α-cristobalite SiO₂(101) surface with 4.9 single silanol groups per nm², band of the antisymmetric Si-O stretch of O bonded to La and two Si (one mode per cell) at the reacting site after the step La-O-H* + HfCl4 → La-O-HfCl3* + HCl (earlier: LaCp3 binds at O-H and loses Cp as CpH, then H2O replaces the grafted group's Cp with OH, releasing CpH (twice)), 1.6 nm² cell by r²SCAN+rVV10 (remark: such values missed their lab check in r2SCAN+rVV10; the product may have lower forms) -> harmonic wavenumber 1064 cm⁻¹, harmonic wavenumber after deuteration (H → D) 1060 cm⁻¹